DFT results

Q: What does DFT (r2SCAN) give for wurtzite-type Ga0.75Sc0.25N with gadolinium substituted on 2.08% of the cation sites (stress-free, one quasi-random Ga35Sc12GdN48 cell) (remark: not checked against measurements)?
A: The k_t^2 is 7.0 %.